antifluorite Na2Se (Fm-3m), +1% biaxial strain in the (110) plane by PBEsol (remark: doubtful) -> hole mass (harmonic mean over directions) 0.789 m_e
Mg3CdZn2Se6 (P3m1), under +3.38% shear between [1-100] and [0001] by revPBE -> hole mass (harmonic mean over directions) 0.474 m_e
ordered Hf0.5Zr0.5SiO4 (P2) by LDA -> hole mass (harmonic mean over directions) 1.504 m_e
ordered GeS0.125Se0.875 (Cm), (001) plane strained biaxially by +1.6% by optB88-vdW (remark: doubtful) -> hole mass (harmonic mean over directions) 0.428 m_e